## OH-terminated amorphous HfO2 (6.7 OH nm⁻²), reaction [C6H5O3P]H* + Hf(NMe2)4 → [C6H5O3P]Hf(NMe2)3* + HNMe2 (Hf(NMe2)4 = tetrakis(dimethylamido)hafnium) at a full inhibitor layer of phenylphosphonic acid (bound by PhPO3H2 + OH* → PC6H5O3* + H* + H2O; 3.3 per nm²), at a gas pressure of 10 Pa, in a 1.19 nm² simulation cell
transition-state theory on ωB97M-V//r2SCAN+rVV10 results
remark: not checked against measurements; from a constrained structure, not a true saddle; one patch of a glass that a learned potential made; the top may be a constrained point on the way into the layer; with estimated vibrations
Arrhenius activation energy of the reaction from the adsorbed state (250 °C): 1.09 eV
log10 of the rate constant of the reaction from the adsorbed state in s⁻¹ (250 °C): -0.7
log10 of the reverse rate constant in s⁻¹ (250 °C): 6.6
log10 of the reaction probability per collision (250 °C): -9.5